DFT results

According to r2SCAN+rVV10, Te(101̄0) [P3₁21]/ZrO₂(001) [P4₂/nmc] has a W_sep of 0.319 J/m2, a shortest interfacial contact distance of 2.90 angstrom and an interface dipole of -0.391 eV.
At the r2SCAN+rVV10 level, P21 HfZrO4(001) [ferroelectric hafnia (100)] on R-3c AlF3(01-12) shows a W_sep of 1.84 J/m2, a shortest interfacial contact distance of 1.83 angstrom and an interface dipole of -1.57 eV.